Calculated properties

compound & symmetry & method & result \\
\hline
CuAlGe$_{2}$P$_{4}$ & #82 & HSE & calculated band gap 1.55 eV \\
KZr$_{2}$Ni$_{2}$BiSb$_{2}$ & #156 & r²SCAN & magnetic moment 0.00 μB/atom \\